We ran PBEsol on the neutral Nb vacancy in Ba3Nb2TiO9 (barium niobium titanium oxide) [P-3m1, #164] (vs. pure elements, 30 atoms/cell) and found that its energy of formation is 6.14 eV.